Calculated properties

According to optB88-vdW//r2SCAN+rVV10, the reaction O-[C3H9Si]* + Co(iPr-amd)2 → O-Co(iPr-amd)* + [C3H9Si]iPr-amd (Co(iPr-amd)2 = bis(N,N'-diisopropylacetamidinato)cobalt) at a full inhibitor layer of (dimethylamino)trimethylsilane (bound by SiMe3(NMe2) + H* → SiC3H9* + C2H7N; 2.8 per nm²), less one molecule per cell, on non-crystalline SiO2 with 4.1 surface OH groups per square nanometer (1.45 nm² periodic slab model) (remark: not checked against measurements; a higher saddle may lie on the way; an unconfirmed saddle; one patch of a glass that a learned potential made; the slab has a lower form) has a ΔETS (vs. separated reactants) of 2.20 eV and an activation energy from the adsorbed state of 3.41 eV.
At the rev-vdW-DF2//r2SCAN+rVV10 level, the reaction Hf(NMe2)4 → C8H23HfN4* + H* (by C-H scission; Hf(NMe2)4 = tetrakis(dimethylamido)hafnium) at a full inhibitor layer of aniline (bound by aniline → C6H6N* + ½ H2; 3.3 per nm²), less one molecule per cell, on bare Ru(10-10) (0.92 nm² cell) (remark: not checked against measurements; its electronic state is in doubt; r2SCAN+rVV10's magnetism here may be an artefact) shows a ΔETS (vs. separated reactants) of -0.31 eV, a TS energy on the inhibited surface relative to that on the uninhibited surface, each at its best site of 3.54 eV and a ΔE, separated reactants → adsorbed products of -1.00 eV.